Simulation summary

formula & space group & theory & result \\
\hline
Ru$_{5}$CuGa$_{6}$ & Immm & r2SCAN & interband ε2 (0.5 eV) 76; interband ε2 (0.75 eV) 36; interband ε2 (1 eV) 20; interband ε2 (1.25 eV) 16; interband ε2 (1.5 eV) 18; interband ε2 (2 eV) 17 \\
La$_{2}$MgPd$_{4}$Si$_{3}$ & P-4m2 & r2SCAN & interband ε2 (3 eV) 6.7; interband ε2 (5 eV) 6.3 \\
UPuFeIr & F-43m & r2SCAN & interband ε2 (0.5 eV) 49; interband ε2 (0.75 eV) 46; interband ε2 (1 eV) 53; interband ε2 (1.25 eV) 61; interband ε2 (1.5 eV) 53; interband ε2 (2 eV) 49 \\
Y3RhAu2In3 & P-62m & r2SCAN & interband ε2 (3 eV) 16; interband ε2 (5 eV) 7.1 \\
ZrCu$_{6}$In$_{6}$ & Immm & r2SCAN & interband ε2 (0.5 eV) 67; interband ε2 (0.75 eV) 43; interband ε2 (1 eV) 36; interband ε2 (1.25 eV) 31; interband ε2 (1.5 eV) 29; interband ε2 (2 eV) 23 \\
Pd$_{8}$Sb$_{2}$P & C2/m & r2SCAN & interband ε2 (3 eV) 10; interband ε2 (5 eV) 7.0 \\
NiPtBi$_{4}$ & P2/m & r2SCAN+rVV10 & interband ε2 (3 eV) 12; interband ε2 (5 eV) 5.9 \\
Cu$_{8}$Au$_{4}$In & Pmm2 & r2SCAN & interband ε2 (3 eV) 7.8; interband ε2 (5 eV) 5.0 \\
Mo$_{2}$RhIr & Pmm2 & r2SCAN & interband ε2 (0.5 eV) 38; interband ε2 (0.75 eV) 29; interband ε2 (1 eV) 28; interband ε2 (1.25 eV) 29; interband ε2 (1.5 eV) 34; interband ε2 (2 eV) 31 \\
BaNi3Au2 & P6/mmm & r2SCAN & interband ε2 (3 eV) 11; interband ε2 (5 eV) 4.9 \\
Ca$_{2}$Rh$_{3}$Ir$_{2}$B$_{4}$ & Fmmm & r2SCAN & interband ε2 (3 eV) 11; interband ε2 (5 eV) 7.8 \\
SrPd$_{2}$GaAl & P4/nmm & r2SCAN & interband ε2 (0.5 eV) 90; interband ε2 (0.75 eV) 62; interband ε2 (1 eV) 39; interband ε2 (1.25 eV) 27; interband ε2 (1.5 eV) 19; interband ε2 (2 eV) 9.3 \\